Simulation summary

compound	symmetry	case	method	result
NaLaS2	I41/amd	(110) surface, 8.1 Å film	HSE06@PBE	calculated minimum direct band gap 3.620 eV
β-HgS (110) surface	-	10.4 Å thick film	r²SCAN	avg. NN distance rNN 2.517 Å; slab thickness between the outermost nuclei 8.713 Å; closest atom–atom distance 2.485 Å